DFT results

Zr$_{8}$Pt$_{2}$AgAu (space group I4/mmm); rev-vdW-DF2; average DOS within approximately ±0.4 eV of the Fermi level: 0.670 states/eV per atom
NiCo$_{4}$ (space group I4/m); r2SCAN; average DOS within approximately ±0.4 eV of the Fermi level: 0.899 states/eV per atom; spin polarisation of the electronic states near the Fermi level: -69.43 %; maximum phonon frequency at Γ (simulation cell): 267.7 1/cm; maximum atom-resolved spin moment: 1.936 μ_B
ordered ZnGaSnSb$_{2.5}$As$_{0.5}$ (space group C2); PBEsol; average DOS within approximately ±0.4 eV of the Fermi level: 0.125 states/eV per atom
AlB2-type TaB2 (space group P6/mmm); r2SCAN+rVV10; average DOS within approximately ±0.4 eV of the Fermi level: 0.319 states/eV per atom
TiMo3S4Te4 (space group P3m1), +0.5% uniaxial strain along [11-20]; rVV10; average DOS within approximately ±0.4 eV of the Fermi level: 0.400 states/eV per atom; E(ε) − E(0): 0.151 meV per atom; uniaxial stress (+ tensile, − compressive): 0.452 GPa
Zr$_{3}$Ti$_{6}$CN$_{2}$ (space group C2/m); r2SCAN+D3(BJ)-ATM+SOC; average DOS within approximately ±0.4 eV of the Fermi level: 0.649 states/eV per atom
TaFeRu$_{2}$ (space group P4/mmm); PBEsol+SOC; average DOS within approximately ±0.4 eV of the Fermi level: 1.083 states/eV per atom; maximum atom-resolved spin moment: 1.765 μ_B; magnitude of the largest atomic orbital magnetic moment: 0.086 μ_B
WTe$_{2}$O$_{8}$ (space group P$\bar{3}$m1); r2SCAN; average DOS within approximately ±0.4 eV of the Fermi level: 0.216 states/eV per atom
TiVO$_{4}$ (space group Pnc2); r2SCAN; average DOS within approximately ±0.4 eV of the Fermi level: 0.248 states/eV per atom; spin polarisation of the electronic states near the Fermi level: 99.72 %; maximum phonon frequency at Γ (simulation cell): 752.2 1/cm; maximum atom-resolved spin moment: 0.875 μ_B
AuGa$_{4}$AlSb$_{6}$ (space group P3m1); r2SCAN+D3(BJ)+SOC; average DOS within approximately ±0.4 eV of the Fermi level: 0.235 states/eV per atom
Sr$_{3}$Hf$_{3}$Sb$_{2}$P$_{4}$ (space group P$\bar{1}$), cell parameters taken from Ba$_{3}$Hf$_{3}$Sb$_{2}$P$_{4}$; HSE06; average DOS within approximately ±0.4 eV of the Fermi level: 0.104 states/eV per atom
NbVB$_{4}$ (space group Pmmm), 1/1 SL; MS2; average DOS within approximately ±0.4 eV of the Fermi level: 0.423 states/eV per atom
Sc6AlFeO2 (space group Fm-3m); r2SCAN; average DOS within approximately ±0.4 eV of the Fermi level: 0.679 states/eV per atom; spin polarisation of the electronic states near the Fermi level: -27.19 %; maximum atom-resolved spin moment: 3.046 μ_B
TiAl$_{2}$ (space group P6$_{3}$/mmc); HSE06 (remark: doubtful: the average over energy may be far from the value at the Fermi level itself, and can even change the other way); average DOS within approximately ±0.4 eV of the Fermi level: 0.283 states/eV per atom
metallic rhodium (Rh); SCAN+rVV10; average DOS within approximately ±0.4 eV of the Fermi level: 1.267 states/eV per atom
Cd$_{3}$PbS$_{4}$ (space group Pm$\bar{3}$m); BLYP; average DOS within approximately ±0.4 eV of the Fermi level: 0.140 states/eV per atom; polycrystalline shear modulus in the Voigt-Reuss-Hill approximation: 26.70 GPa; Hill-averaged Young's modulus: 68.73 GPa; Poisson's ratio ν$_{H}$ in the Hill approximation: 0.287; longitudinal wave velocity of the polycrystalline aggregate: 3.909 km/s; polycrystalline shear wave velocity: 2.135 km/s
PdCuIn$_{2}$ (space group P$\bar{3}$m1); r2SCAN+D3(BJ)+SOC; average DOS within approximately ±0.4 eV of the Fermi level: 0.400 states/eV per atom
YCd (space group R$\bar{3}$m); SCAN; average DOS within approximately ±0.4 eV of the Fermi level: 0.745 states/eV per atom
platinum (Pt); LAK; average DOS within approximately ±0.4 eV of the Fermi level: 1.561 states/eV per atom
Sc$_{2}$Mn$_{3}$RuSi$_{4}$ (space group C222); LDA; average DOS within approximately ±0.4 eV of the Fermi level: 0.732 states/eV per atom; spin polarisation of the electronic states near the Fermi level: -3.53 %; maximum atom-resolved spin moment: 2.246 μ_B
indium(III) antimonide (InSb) (space group Cmcm), +2.4% (010) biaxial strain; PBEsol (remark: doubtful: it relaxed to a cell whose proportions differ from the given one's by over 8%); average DOS within approximately ±0.4 eV of the Fermi level: 0.397 states/eV per atom; E(ε) − E(0): 9.602 meV per atom; avg. in-plane stress (+ = tension): 1.980 GPa
Al2Nb4MoW5 (space group Cm); HSEsol; average DOS within approximately ±0.4 eV of the Fermi level: 0.533 states/eV per atom; mixing energy relative to AlNb$_{2}$Mo$_{3}$ and AlNb$_{2}$W$_{3}$ in the Cmmm structure: 5.561 meV per atom
HfZrSb (space group C2/c); r2SCAN; average DOS within approximately ±0.4 eV of the Fermi level: 0.604 states/eV per atom; mixing energy relative to Zr$_{2}$Sb and Hf$_{2}$Sb in the I4/mmm structure: 0.153 meV per atom
SrPdAl$_{3}$ (space group Fmm2); HSE06; average DOS within approximately ±0.4 eV of the Fermi level: 0.371 states/eV per atom
RhPt$_{5}$ (space group P2/m); HSE06; average DOS within approximately ±0.4 eV of the Fermi level: 1.168 states/eV per atom
Co$_{2}$PtNiSi$_{2}$ (space group P$\bar{4}$m2); HSE06; average DOS within approximately ±0.4 eV of the Fermi level: 0.348 states/eV per atom
ScMnNiRh (space group Pmmm); PBEsol; average DOS within approximately ±0.4 eV of the Fermi level: 0.497 states/eV per atom; spin polarisation of the electronic states near the Fermi level: -18.88 %; maximum phonon frequency at Γ (simulation cell): 296.9 1/cm; maximum atom-resolved spin moment: 3.640 μ_B; mixing energy relative to ScMnRh$_{2}$ and ScMnNi$_{2}$ in the P4/mmm structure: -7.115 meV per atom
Co$_{2}$HfGe$_{2}$ (space group I4/mmm); HSE06; average DOS within approximately ±0.4 eV of the Fermi level: 0.329 states/eV per atom; maximum phonon frequency at Γ (simulation cell): 352.7 1/cm
CaGe$_{2}$P$_{2}$ (space group C2/m); HSE06; average DOS within approximately ±0.4 eV of the Fermi level: 0.064 states/eV per atom
Mg$_{3}$Ir$_{2}$Ag (space group P4/mmm); revTPSS; average DOS within approximately ±0.4 eV of the Fermi level: 0.392 states/eV per atom
Ga$_{4}$Al$_{2}$SbAs$_{5}$ (space group C2); PBEsol; average DOS within approximately ±0.4 eV of the Fermi level: 0.353 states/eV per atom; maximum phonon frequency at Γ (simulation cell): 287.0 1/cm
Mo4Cr (space group P-1); PBEsol; average DOS within approximately ±0.4 eV of the Fermi level: 0.737 states/eV per atom